Simulation summary

## MgZn$_{7}$S$_{7}$Se (P3m1), substitutional As impurity at the S site (site 6 of 7), 1 in 21
GGA-PBEsol results
energy of substitution: 2.60 eV

## TiAu2 (I4/mmm), Rh substituting for Au, 1 in 18
BEEF-vdW results
remark: doubtful: it includes the strain energy of another functional's geometry
energy of substitution: -0.78 eV